PBEsol0 gives cubic trilithium bismuthide (-0.75% uniaxial strain parallel to [111]) a calculated minimum vertical band gap of 2.273 eV. DFT-PBEsol gives rhombohedral yttrium aluminum nitride (Y2AlN3) (R3) a calculated minimum vertical band gap of 2.463 eV. GW (G₀W₀@PBE) gives cubic strontium difluoride (Fm-3m) a calculated minimum vertical band gap of 10.08 eV. HSE06@PBE predicts that tetragonal ordered InP0.5As0.5 (P-4m2) has a calculated minimum vertical band gap of 0.768 eV. TPSS predicts that hexagonal Al2NP (P-6m2) has a calculated minimum vertical band gap of 1.234 eV. Measurements on unstrained Y2O3 (Ia-3) find a band gap of 5.6 eV (approximate). HSE06@PBE predicts that cubic yttrium sesquioxide (under biaxial strain of -2% in the (001) plane) has a calculated minimum vertical band gap of 5.849 eV. DFT (LDA) predicts that tetragonal sodium rhenate(VII) (I41/a) has a calculated minimum vertical band gap of 3.488 eV. HSEsol predicts that Hf3ZrO8 (P4/mmm) has a calculated minimum vertical band gap of 4.985 eV. DFT (LDA) gives CdZn2S3 (P3m1) a calculated minimum vertical band gap of 1.406 eV. DFT-HSE06 gives lonsdaleite germanium (under biaxial strain of -2% in the (0001) plane) a calculated minimum vertical band gap of 0.203 eV. DFT-PBEsol predicts that monoclinic Ga2AlBN4 (Pm) (under biaxial strain of -3% in the (001) plane) has a calculated minimum vertical band gap of 1.994 eV. DFT (LDA) predicts that rhombohedral ordered Ge0.2Si0.8C (R3m) (under biaxial strain of -1.5% in the (0001) plane) has a calculated minimum vertical band gap of 3.132 eV. DFT-PBEsol predicts that orthorhombic Mg3PAs (Pmm2) (under biaxial strain of +3% in the (001) plane) has a calculated minimum vertical band gap of 0.936 eV. HSE06@PBE predicts that a 2D form of Hf2ZrS4Se2 (uniaxial ε = +0.8% along the shortest lattice translation) has a calculated minimum vertical band gap of 2.100 eV. PBEsol+D3(BJ)-ATM+SOC predicts that a 2D form of ordered GaSe0.5S0.5 has a calculated minimum vertical band gap of 2.298 eV. Experimentally, unstrained SiC (3C, F-43m) has a smallest direct gap of 5.8 eV (X5v-X1c critical point transition, assigned with band calculation, reflectivity). r2SCAN+D4 predicts that 6H-SiC (P63mc) (+2.4% biaxial strain in the (11-20) plane) has a calculated minimum vertical band gap of 3.377 eV.